First-principles data

OH/H-terminated Si(100)-(2×1) (one of each per dimer, all OH on the same side of the dimer row), reaction O-H* + SiCl4 → O-SiCl3* + HCl (first ligand exchange), in-plane supercell area of 1.18 nm² | r²SCAN+rVV10 | saddle-point distance R(H···Cl) of the bond formed in the reaction 1.89 Å | saddle-point distance R(Si···O) of the bond formed in the reaction 1.74 Å | TS bond length of the scissile O-H bond 1.01 Å | TS bond length of the scissile Si-Cl bond 2.48 Å
α-cristobalite SiO2(101) with 4.9 single Si-OH groups per nm², reaction O-SiCl3* + H → O-SiCl2* + HCl (ligand's removal by a hydrogen atom; following O-H* + SiCl4 → O-SiCl3* + HCl; the grafted Si is bonded to one O of the surface), A = 1.63 nm² per surface cell | r²SCAN+rVV10 | R(H-Cl) in the transition-state geometry, new bond 1.51 Å | TS bond length of the Si–Cl bond that is cleaved 2.29 Å | νi(TS), lower bound 398 cm-1
AlN(10-10) with Al-OH and N-H surface groups, one on each top Al and N atom, reaction O-H* + MoO2Cl2 → O-MoO2Cl* + HCl (first ligand exchange), A = 0.93 nm² per surface cell | r²SCAN+rVV10 | R(H-Cl) in the transition-state geometry, new bond 1.45 Å | R(Mo-O) in the transition-state geometry, new bond 1.96 Å | TS bond length of the O–H bond that is cleaved 1.34 Å | TS bond length of the Mo–Cl bond that is cleaved 3.09 Å | νi(TS), lower bound 363 cm-1
hydroxylated m-ZrO2(-111) with 4.5 bridging OH groups per nm², reaction O-H* + TiCl4 → O-TiCl3* + HCl (first ligand exchange), A = 1.33 nm² per surface cell | r²SCAN+rVV10 | R(H-Cl) in the transition-state geometry, new bond 1.80 Å | R(Ti-O) in the transition-state geometry, new bond 1.83 Å | TS bond length of the O–H bond that is cleaved 1.06 Å | TS bond length of the Ti–Cl bond that is cleaved 3.25 Å | νi(TS), lower bound 97 cm-1
otherwise H-covered Si(001)-2×1, with its top two layers of Ge, reaction Cl* + H* → HCl(g) (recombinative desorption; both atoms leave one Ge atom) with both atoms from the first of two neighbouring top atoms that aren't dimerised (GeH-Cl and GeH-H), A = 2.36 nm² per surface cell | r²SCAN+rVV10 | R(H-Cl) in the transition-state geometry, new bond 1.59 Å | TS bond length of the Ge–H bond that is cleaved 1.69 Å | TS bond length of the Ge–Cl bond that is cleaved 2.69 Å | νi(TS), lower bound 694 cm-1
Ge(100)-(2×1) with one SH and one H per dimer, all SH on the same side of the dimer row, reaction S-H* + MoO2Cl2 → S-MoO2Cl* + HCl (first ligand exchange), A = 1.28 nm² per surface cell | r²SCAN+rVV10 | R(H-Cl) in the transition-state geometry, new bond 1.51 Å | R(Mo-S) in the transition-state geometry, new bond 2.50 Å | TS bond length of the S–H bond that is cleaved 1.67 Å | TS bond length of the Mo–Cl bond that is cleaved 2.66 Å | νi(TS), lower bound 375 cm-1
amorphous HfO2 surface with an OH density of 6.7 nm⁻², reaction O-H* + BCl3 → O-BCl2* + HCl, A = 1.19 nm² per cell | r²SCAN+rVV10 (remark: one patch of a glass that a learned potential made; the saddle covers only an earlier part of the step) | H–Cl separation at the saddle point for the bond that forms 2.57 Å | B–O separation at the saddle point for the bond that forms 1.35 Å | dTS(O–H) of the bond cleaved in the reaction 0.97 Å | dTS(B–Cl) of the bond cleaved in the reaction 2.35 Å | lower bound on the imaginary frequency along the reaction coordinate at the transition state 139 cm-1
Cu2O(100) with 5.6 bridging OH per nm² (a model of copper's native oxide), carrying the product of O-H* + MoCl5 → O-MoCl4* + HCl, reaction MoCl4* + H2 → MoHCl3* + HCl, A = 1.43 nm² per cell | r²SCAN+rVV10 | H–Cl separation at the saddle point for the bond that forms 1.49 Å | Mo–H separation at the saddle point for the bond that forms 1.79 Å | transition-state distance of the cleaved H-H bond 1.05 Å | dTS(Mo–Cl) of the bond cleaved in the reaction 3.30 Å | lower bound on the imaginary frequency along the reaction coordinate at the transition state 114 cm-1 | zero-point vibrational energy (ZPVE) correction to the transition-state energy vs separated reactants 0.07 eV
hydroxylated (111) surface of MgO with 13.1 bridging OH nm⁻², reaction O-H* + HfCl4 → O-HfCl3* + HCl (first ligand exchange), A = 0.91 nm² per surface cell | r²SCAN+rVV10 | R(H-Cl) in the transition-state geometry, new bond 1.45 Å | R(Hf-O) in the transition-state geometry, new bond 2.23 Å | TS bond length of the O–H bond that is cleaved 1.43 Å | TS bond length of the Hf–Cl bond that is cleaved 3.37 Å | νi(TS), lower bound 295 cm-1
amorphous InGaZnO4 surface with an OH density of 6.9 nm⁻², reaction O-H* + O-AlCl2* → (O)2AlCl* + HCl (later ligand exchange; following O-H* + AlCl3 → O-AlCl2* + HCl; the grafted Al is bonded to one O and one OH of the surface), A = 1.16 nm² per surface cell | r²SCAN+rVV10 (remark: one patch of a glass that a learned potential made; the saddle covers only part of the step) | R(H-Cl) in the transition-state geometry, new bond 2.69 Å | R(Al-O) in the transition-state geometry, new bond 2.49 Å | TS bond length of the O–H bond that is cleaved 0.97 Å | TS bond length of the Al–Cl bond that is cleaved 2.43 Å | νi(TS), lower bound 129 cm-1
TiN(111), with a full layer of NH in the places of the next N, reaction N-H* + MoO2Cl2 → N-MoO2Cl* + HCl, 0.93 nm² cell | r²SCAN+rVV10 | H–Cl separation at the saddle point for the bond that forms 1.52 Å | Mo–N separation at the saddle point for the bond that forms 1.97 Å | dTS(N–H) of the bond cleaved in the reaction 1.52 Å | lower bound on the imaginary frequency along the reaction coordinate at the transition state 922 cm-1
clean Ge(001)-(2×1) apart from the reaction site, reaction H* + Cl* → HCl(g) (recombinative desorption) at neighbouring atoms of two dimers in one row (Ge-H and Sn-Cl), A = 2.56 nm² per surface cell | r²SCAN+rVV10 (remark: the saddle may be that of another motion) | R(H-Cl) in the transition-state geometry, new bond 1.29 Å | TS bond length of the Ge–H bond that is cleaved 3.73 Å | TS bond length of the Sn–Cl bond that is cleaved 3.02 Å | νi(TS), lower bound 163 cm-1
hydroxylated (0001) surface of α-Al2O3 with a bridging OH density of 15.3 nm⁻², reaction O-MoCl4* + H2O → O-MoCl3(OH)* + HCl (co-reactant's ligand exchange; following O-H* + MoCl5 → O-MoCl4* + HCl; the grafted Mo is bonded to one O of the surface), A = 1.37 nm² per surface cell | r²SCAN+rVV10 | R(H-Cl) in the transition-state geometry, new bond 1.80 Å | R(Mo-O) in the transition-state geometry, new bond 2.13 Å | TS bond length of the O–H bond that is cleaved 1.04 Å | TS bond length of the Mo–Cl bond that is cleaved 3.41 Å | νi(TS), lower bound 89 cm-1